TaC [Fm-3m], P bound to the C vacancy, P coordinated by 6 Ta / RPBE on rescaled r²SCAN geometries (remark: not checked against measurements; the small cell strains the interstitial, raising its energy) / binding energy of interstitial P to the vacancy (positive if they attract, without zero-point energy) 5.12 eV / binding energy of interstitial P to the vacancy (positive if they attract, with zero-point energy from r2SCAN) 5.12 eV